Simulation summary

When neutral Fe_Co (site 2 of 3) in FeCo5Al6 intermetallic (space group Cmmm, No. 65) (36-atom cell) is calculated with LDA, the density of states within about 0.4 eV of the Fermi level is 0.578 states/eV per atom.

We ran r2SCAN on Ir_Al in D03 Cu3Al (1 in 8) and found that its density of states within about 0.4 eV of the Fermi level is 0.275 states/eV per atom.

When neutral Nb_i in niobium tungsten iridium oxide NbWIrO9 (space group P3, No. 143) (36-atom cell) is calculated with r2SCAN, the density of states within about 0.4 eV of the Fermi level is 0.352 states/eV per atom.

When Ir_Pt in BaPt2Zn4 intermetallic (space group P4_2/mnm, No. 136) (1 in 8) is calculated with r2SCAN, the density of states within about 0.4 eV of the Fermi level is 0.287 states/eV per atom.

We ran LDA on Sc6P2As3Sb (space group P-1, No. 2) and found that its density of states within about 0.4 eV of the Fermi level is 0.175 states/eV per atom.

We ran WC on the zirconium ruthenium nickel silicide Zr2Ru3NiSi3 (space group Amm2, No. 38) and found that its density of states within about 0.4 eV of the Fermi level is 0.623 states/eV per atom.

When a neutral S vacancy (site 1 of 7) in Nb2W2S7Te (space group P1) (24-atom cell) is calculated with r²SCAN+SOC, the density of states within about 0.4 eV of the Fermi level is 0.336 states/eV per atom.

When YNb2Al4 intermetallic (space group I4/mmm, No. 139) is calculated with HISS (remark: doubtful: the average over energy may be far from the value at the Fermi level itself, and can even change the other way), the density of states within about 0.4 eV of the Fermi level is 0.367 states/eV per atom.